Task: estimate the r2SCAN+rVV10 result for the band of the O-H stretch of weakly hydrogen-bonded OH bonded to Si and Zn (one mode per cell) at the reacting site before the step Zn-O-H* + HfCl4 → Zn-O-HfCl3* + HCl (earlier: ZnMe2 binds at O-H and loses Me as CH4, then H2O replaces the grafted group's Me with OH, releasing CH4) on SiO2(101) (α-cristobalite, 4.9 single silanols/nm²) (A_cell = 1.6 nm²).
Answer: mean length of the stretching bonds 0.970 Å, Cartesian force constant between the bond's two atoms (along the bond) 46.6 eV/Å² and hydrogen-bond length from H to O 2.44 Å

Q: What does DFT (PBEsol) give for the band of the symmetric Ru-O stretch of O bonded to C and three Ru (mixed with the motion of the slab's own bonds; skeletal bend at Ru bonded to O and 9 Ru; one mode per cell) at the reacting site before the step OMe* → H2C=O* + H* (earlier: OMe is adsorbed alone) on clean (0001) surface of ruthenium (A_cell = 1.0 nm²)?
A: The mean length of the stretching bonds is 2.136 Å.

Task: estimate the HSE06 on r2SCAN geometries result for an O atom (bonded to 1 In, 1 Ga and 1 Zn; 2.91 Å from the defect) at an O vacancy holding one H (charge -1; as H on metal; the missing O was bonded to 1 In and 3 Zn; nearest metals Zn at 1.7 Å, Zn at 1.9 Å, In at 2.0 Å, Zn at 2.1 Å and Zn at 3.3 Å) in amorphous In-Ga-Zn oxide (In:Ga:Zn = 3:1:2) (remark: such values missed their lab check; a learned potential made the glass; it may ionize in a larger cell; metals trap two of the electrons, and in HSE06 such forms are almost never as stable as charge +1).
Answer: quadrupole coupling C_Q of ¹⁷O 6.10 MHz

Task: estimate the RPBE result for Cl diffusion along the bcc-Mo Σ13 (431)[-111] symmetrical tilt grain boundary (remark: the same calculation in r2SCAN missed its lab check).
Answer: migration barrier of the pair of substitutional Cl and a vacancy on Mo sites (along [-111]) 1.69 eV, migration barrier of the pair of substitutional Cl and a vacancy on Mo sites (along [2-57]) 1.92 eV, migration barrier of the Cl interstitial or interstitialcy (along [-111]) 0.75 eV and migration barrier of the Cl interstitial or interstitialcy (along [2-57]) 2.29 eV

Q: What does r2SCAN+rVV10 give for substitutional Rh on the Mo site in 3R-MoS2 (remark: this charge state isn't settled)?
A: The distance from the Rh atom to its nearest neighbour, S (charge -1) is 2.28 Å and the displacement of the Rh atom from the lattice site (charge -1) is 0.56 Å.

Task: estimate the DD-r2SCAN result for a pair made of substitutional C on the O site and substitutional Si on the Hf site in monoclinic HfO2 (O site, CN = 3 (Hf), d_avg = 2.08 Å, M = 1 μB (q = +3), 0 μB (q = +2)) (remark: it has rearranged away from the named sites).
Answer: mass-weighted displacement ΔQ between the charge states (+3/+2) 2.74 amu^½ Å and largest displacement of an atom between the charge states (+3/+2) 0.26 Å

Q: What does transition-state theory on RPBE give for an adsorbed Pt monomer at a type-B step (triangular microfacet) on Zn(0001) (remark: the same calculation in r2SCAN+rVV10 missed its lab check on barriers; the prefactor is assumed, and may be tenfold off; only a scale, as the barrier is under 3 kT)?
A: The rate per path of hopping on the terrace (25 °C) is 5.7e+12 s⁻¹, the rate per path of hopping on the terrace (100 °C) is 7.3e+12 s⁻¹, the rate per path of hopping on the terrace (250 °C) is 1e+13 s⁻¹ and the rate per path of hopping on the terrace (400 °C) is 1.4e+13 s⁻¹.

Task: estimate the r2SCAN+rVV10 result for a surface Ni atom (bonded to H and 9 Ni, and to N of the adsorbate; 0.2 Å above the adsorbate-free surface's top heavy atom) beside the adsorbed product of the step N2H4 → NHNH2* + H* (N2H4 dissociates at a bond to H) on bare Ni(111) (coverage 1.20 per nm²) (remark: the product may have lower forms).
Answer: bond length Ni-H 1.71 Å, shortest bond length Ni-Ni 2.44 Å, longest bond length Ni-Ni 2.57 Å and bond length Ni-N (to the adsorbate) 1.95 Å

Task: estimate the DD-PBE0 on HSE06 geometries result for a pair made of substitutional C on the N site and substitutional C on the N site in hexagonal BN (at the measured lattice, charge -1, spin 1/2, about C2v symmetry, nucleus: B with 3 N at 1.43 to 1.46 Å, 2.91 Å from the atom with the most spin, mean of 2 alike).
Answer: isotropic ¹¹B hyperfine coupling a -1.49 MHz, axial ¹¹B hyperfine coupling b (A∥ = a + 2b) 0.41 MHz, quadrupole coupling eQVzz/h of ¹¹B 3.70 MHz and net spin on the atom (in its Voronoi cell) -0.002 electrons

Q: What does r2SCAN meta-GGA give for a Ga atom (neighbours O at 1.83, 1.83, 1.83 and 1.93 Å; nearest metal Ga at 2.90 Å; 2.41 Å from the defect) at interstitial H (charge +1; as a hydroxyl; nearest metals Ga at 2.4 Å, Zn at 2.5 Å, Ga at 2.7 Å, Zn at 2.8 Å and In at 2.9 Å) in amorphous In-Ga-Zn oxide (In:Ga:Zn = 1:1:2) (remark: such values missed their lab check; a learned potential made the glass)?
A: The quadrupole coupling C_Q of ⁷¹Ga is 18.1 MHz and the field-gradient asymmetry η is 0.34.

Q: What does HSE06 hybrid DFT give for the Cr interstitial in MgZn3Se4 (P-43m) (ordered alloy) (remark: a lower state may be missing; this method missed its lab check on levels)?
A: The zero phonon line (electron capture at charge +2) is 1.77 eV, the relaxation energy (electron capture at charge +2) is 0.61 eV, the emission peak if radiative (electron capture at charge +2) is 1.17 eV and the emission width at 300 K (electron capture at charge +2) is 0.43 eV.

Task: estimate the r2SCAN meta-GGA result for a Zn atom (bonded to 4 O; 3.86 Å from the defect) at an O vacancy holding one H (charge -1; as H on metal; the missing O was bonded to 2 Ga and 1 Zn; nearest metals Ga at 1.5 Å, Ga at 1.6 Å, Zn at 2.0 Å, Ga at 3.5 Å and Zn at 3.5 Å) in amorphous In-Ga-Zn-O (In:Ga:Zn = 1:3:2) (remark: not checked against measurements; a learned potential made the glass; metals trap two of the electrons, and in HSE06 such forms are almost never as stable as charge +1; without the cell's charged background, about 0.2 eV higher per unit of positive charge; with the core hole its sign may differ).
Answer: initial-state Zn 1s binding-energy shift (relative to its element's mean in the defect-free film) 0.12 eV and initial-state Zn 1s binding-energy shift (relative to the same atom without the defect) -0.07 eV

Task: estimate the ωB97X-D3(BJ) result for gaseous Sb(NHMe)3⁺ (doublet, cation of: tris(methylamido)antimony).
Answer: shortest Sb-N distance (center to ligand) 1.952 Å, longest Sb-N distance (center to ligand) 2.266 Å, smallest N-Sb-N angle 88 degrees and largest N-Sb-N angle 99 degrees

Q: What does r2SCAN meta-GGA give for Ga at the Cu(111)/β-Si3N4(0001) coincidence interface (minimum-energy interstitial site, 1 solute atom/0.50 nm², supercell matching 9:1 surface cells, rotation θ = 0°, ε(Si3N4) = -0.3%, -0.3%) (remark: not checked against measurements; an idealized interface, with no sites tried inside the Si3N4)?
A: The segregation energy from a substitutional site in bulk Cu (negative if bound) is 1.04 eV.

Q: What does r2SCAN meta-GGA give for Ti2AlN (P63/mmc) (MAX phase, shear on the (10-10) plane in the [-12-10] direction, all other stress components relaxed)?
A: The strain normal to the plane (at 1.4% shear strain) is 0.0 %, the strain normal to the plane (at 3.5% shear strain) is 0.1 %, the strain normal to the plane (at 7% shear strain) is 0.4 %, the strain normal to the plane (at 10.5% shear strain) is 0.9 %, the strain normal to the plane (at 14% shear strain) is 1.6 % and the strain normal to the plane (at 17.5% shear strain) is 2.3 %.

Task: estimate the r2SCAN+rVV10 result for initially bare Ag(111), after adsorbing 10.4 O per nm² (0.86 nm² cell) (remark: a rebuilt layer, which a real surface needn't reach).
Answer: mean Bader charge before the modification (surface Ag bonded to 1 O of the added atoms) 0.01 e, mean Bader charge after the modification (surface Ag bonded to 1 O of the added atoms) 0.23 e, mean length of the intact back bonds to Ag before the modification (surface Ag bonded to 1 O of the added atoms) 2.880 Å and mean length of the intact back bonds to Ag after the modification (surface Ag bonded to 1 O of the added atoms) 2.893 Å

Q: What does r2SCAN + defect scattering theory give for a pair made of the N interstitial and the Al vacancy in Al6Re (Cmcm) (vacancy on the 8f Al site, in a hole beside the vacant site) (remark: not checked against measurements; only the initial slope, as a whole at.% may add far less; only metastable, as the same atoms are lower as a pair)?
A: The residual resistivity in the dilute limit (averaged over directions) is 90.7 μΩ cm per at.%, the residual resistivity in the dilute limit (along a) is 140 μΩ cm per at.%, the residual resistivity in the dilute limit (along b) is 65.9 μΩ cm per at.% and the residual resistivity in the dilute limit (along c) is 66.6 μΩ cm per at.%.

Task: estimate the PBE0-D3(BJ)/SMD//B3LYP-D4 with 12 explicit outer waters result for the conversion of [TeO(OH)2(H2O)2] to [TeO(C2H5NO2)(OH)2(H2O)] in water with uptake of C2H5NO2 and release of H2O (ligand, in any protonation state: glycinate) (remark: not checked against measurements, and ωB97M-V/SMD's mean absolute error on binding constants is 2.5 log units).
Answer: log10 of the equilibrium constant at 25 °C -1.3

Task: estimate the HSE06 on r2SCAN geometries result for an extra Sb atom in amorphous SiBCN with 8% H (charge +1, Fermi level at mid-gap, mean over cells' lowest sites) (remark: not checked against measurements; the glass is a bond-switching model; the guest binds to a flaw of the glass in some cells; the glass settled further in some cells; charge or spin leaves the guest in some cells; an electronic state is unsure).
Answer: solution energy (against a free Sb atom) -0.72 eV

Task: estimate the HSE06+D3(BJ)//r2SCAN+rVV10 result for an isolated Pt atom on a WS2 monolayer under 1.5% in-plane biaxial tensile strain (remark: the same calculation in r2SCAN+rVV10 missed its lab check on metal adatoms).
Answer: adsorption energy from the free atom (negative if bound) -2.824 eV

Q: What does HSE06 on r2SCAN geometries give for a Ga atom (bonded to 4 O at 1.81 to 1.90 Å) (the lower in coupling of 2 such) in amorphous In-Ga-Zn-O (In:Ga:Zn = 1:4:1) (defect-free, melt-quenched sample 5) (remark: such values missed their lab check; a learned potential made the glass)?
A: The quadrupole coupling C_Q of ⁷¹Ga is 10.3 MHz.

Q: What does r2SCAN meta-GGA give for Ga vacancy point defect near the junction of GaN(0001) and Al0.5Ga0.5N lattice-coherent with it in the plane (6.2 Å deep into the GaN at interface 1 (Ga-face (0001) GaN vs Al0.5Ga0.5N), site with 4 N neighbours, Fermi energy at the GaN VBM, α-Ga as the Ga reservoir) (remark: one site in one model; not checked against measurements)?
A: The formation energy (charge 0) is 7.45 eV, the formation energy (charge -1) is 8.39 eV, the formation energy (charge -2) is 9.73 eV and the formation energy (charge -3) is 11.49 eV.

Q: What does r2SCAN meta-GGA give for IrO2 (P42/mnm) (rutile-type structure, shear on (001) along [010], other stresses relaxed) (remark: run without spin, though a magnetic state lies lower at the highest stress)?
A: The strain normal to the plane (at 1.4% shear strain) is 0.0 %, the strain normal to the plane (at 3.5% shear strain) is 0.0 %, the strain normal to the plane (at 7% shear strain) is -0.1 %, the strain normal to the plane (at 10.5% shear strain) is -0.2 %, the strain normal to the plane (at 14% shear strain) is -0.3 % and the strain normal to the plane (at 17.5% shear strain) is -0.5 %.

Task: estimate the HSE06 ΔSCF on r2SCAN geometries result for an In atom (neighbours O at 2.09, 2.10, 2.14, 2.18 and 2.24 Å; nearest metal In at 3.17 Å; 2.1 Å from the defect) at an O vacancy (charge +2; the missing O was bonded to 4 In; nearest metals In at 2.1 Å, In at 2.4 Å, In at 2.6 Å, In at 3.1 Å and In at 3.1 Å) in amorphous In-Zn oxide (In:Zn = 5:1) (remark: not checked against measurements; a learned potential made the glass; without the cell's charged background, about 0.2 eV higher per unit of positive charge).
Answer: core-level In 3d binding-energy shift (relative to its element's mean in the defect-free film) 0.52 eV